- BaAlBO4 (space group R3): HSE06 calculated band gap 6.05 eV
- LiY2AlO (space group P4/mmm, tetragonal): r²SCAN net magnetic moment 0.00 μB/atom
- Pd2Cu5Ga (space group P4/mmm): r²SCAN bulk modulus 166 GPa
- BaMg2O3 (space group Cmc2_1, orthorhombic): HSE06 net magnetic moment 0.00 μB/atom